Si(100)-(2×1):H with one H per dimer atom, reaction GeCl4 → GeCl3* + Cl*, in-plane cell area 1.18 nm² / r2SCAN+rVV10 (remark: not checked against measurements) / energy of the adsorbed products relative to the separated reactants: -0.84 eV
carbon-depositing step CCCCC* → CCCC* + C* on the (110) face of molybdenum / RPBE//rev-vdW-DF2 (remark: not checked against measurements) / ΔE of reaction with adsorbates at infinite separation: -0.59 eV